Crystal, System, Method, Remark, Result
α-cristobalite SiO2(101) surface with 4.9 NH2 groups per nm², "etch step (*O)3Si(OH) + H2O(g) → (*O)2Si(OH)2 + *OH (H2O breaking the Si-O back bond), 1.63 nm² slab model", transition-state theory on HSE06-D3(BJ)//r2SCAN+rVV10 with a CCSD(T) cluster correction, "r2SCAN+rVV10 missed its lab check on barriers; a higher saddle may lie on the way; the surface is metastable, as it has a lower form", decadic logarithm of the barrier-crossing frequency per vacant site in s⁻¹ from the gas at 1 Torr and 25 °C -22.0; decadic logarithm of the barrier-crossing frequency per vacant site in s⁻¹ from the gas at 1 Torr and 250 °C -11.8; decadic logarithm of the barrier-crossing frequency per vacant site in s⁻¹ from the gas at 1 Torr and 600 °C -6.2; log10(k/s⁻¹) for barrier crossing from the adsorbed state at 25 °C -18.5; log10(k/s⁻¹) for barrier crossing from the adsorbed state at 250 °C -5.1; log10(k/s⁻¹) for barrier crossing from the adsorbed state at 600 °C 2.1
alpha-Al2O3, "substitutional Ca on the Al site complexed with substitutional Cl on the O site, charge +1, spin 1/2, about C1 symmetry, nucleus: Ca with 7 O at 2.09 to 2.86 Å and 1 Cl at 2.51 Å, part of the defect, 4.0 Å from the atom with the most spin", PBEsol on HSE06 geometries, -, calcium-43 NQCC -5.03 MHz; Voronoi atomic spin population ρ 0.019 electrons
4H-SiC, "substitutional Mn on the C site, polytype 4H, k site, charge state +1, 2 unpaired e⁻, off-site relaxation to Mn_i-V_C-like configuration", PBEsol (partly with r2SCAN force constants) + T-matrix, "not checked against measurements; the defect's scattering is probably a little low; a charged defect's resonance can depend on the cell's size; leaves out scattering by the defect's spin or reorientation; from a small supercell, whose images affect the defect strongly", "lowest frequency of resonant phonon scattering, identified from phase shifts, sharp or broad 4.1 THz"
Zn at the coincidence-lattice interface between Ir(111) and Si-terminated 3C-SiC(111), "most favorable segregation site, 1 solute per 0.77 nm², supercell with 4:3 surface cells, rotation angle 30°, in-plane strains in SiC of 1.9% and 1.9%", r2SCAN meta-GGA, "an idealized interface, with no sites tried inside the SiC", d_min(Zn-Ir) at the Zn solute 2.63 angstrom; d_min(Zn-C) at the Zn solute 2.81 angstrom; d_min(Zn-Si) at the Zn solute 2.95 angstrom; net Bader charge of the Zn solute 0.67 e; Voronoi volume of the Zn solute 14.9 Å³